{"formula": "TaGe", "sg": "P2_13", "case": "(110) face", "xc": "DFT (PBEsol)", "surface energy [J/m2]": 2.03}
{"formula": "BaMn2O(AsO4)2", "sg": "C2", "xc": "r2SCAN+U, from the elastic constants", "vL (polycrystal) [km s⁻¹]": 4.70, "polycrystalline transverse sound velocity [km s⁻¹]": 2.52, "ΘD (elastic) [K]": 338}